Simulation summary

Compound & Symmetry & System & Method & Result \\
\hline
LiNbO3-type zinc metatitanate & R3c & +1.5% biaxial strain parallel to (0001) & DFT-PBEsol & atomic volume 10 Å3/atom \\
orthorhombic MgZn3Se3Te & Pmm2 & at the lattice parameters of CdZn3Se3Te & DFT-PBEsol & lowest optical phonon frequency at Γ (imaginary shown as negative) 47.77 cm^-1 \\
orthorhombic Ti3V3MoW2Co3 & Imm2 & - & SevenNet-0 (machine-learned potential) & E_form -0.2 eV/atom \\
Ba4Tl3InBiAs3 & Cm & - & DFT-PBEsol & E_form -0.7 eV/atom \\